{"compound": "SbSiTe3", "space_group": "R-3", "method": "an optimally tuned hybrid (PBE-based, with a spin-orbit correction)", "calculated band gap indirectness (E_dir − Eg) from the optimally tuned hybrid [eV]": 0.00}
{"compound": "FeIn(BO3)2", "space_group": "R-3", "method": "r²SCAN", "magnetization M [μB per atom]": 0.00}
{"compound": "ScIn2Sn", "space_group": "P4/mmm", "method": "r²SCAN", "cell volume per atom [Å³/atom]": 23.3}
{"compound": "CdBeS2", "space_group": "Pna2_1", "method": "the study of doping limits (r2SCAN, against HSE06's band edges)", "CBM energy minus n-type Fermi-level pinning energy [eV]": 0.45, "p-type doping limit above the VBM [eV]": -0.09, "max(n-type doping limit below CBM, p-type doping limit above VBM) [eV]": 0.45}
{"compound": "IrB", "space_group": "P-6m2", "method": "PBEsol", "mass per unit volume [g/cm3]": 15.85, "energy above the lowest-energy combination of other phases [meV/atom]": 21, "total density of states (TDOS) at EF [per eV per atom]": 0.43}
{"compound": "Co2SnAs", "space_group": "P2_1/c", "method": "r2SCAN+rVV10", "E_f [eV/atom]": -0.11}
{"compound": "LuTa3O9", "space_group": "P2_1/m", "method": "DD-r2SCANH with spin-orbit coupling", "Eg^dir − Eg (DD-r2SCANH) [eV]": 0.13}
{"compound": "Nd5Ga3", "space_group": "I4/mcm", "method": "r²SCAN", "shear elastic modulus [GPa]": 22, "tensile modulus [GPa]": 57}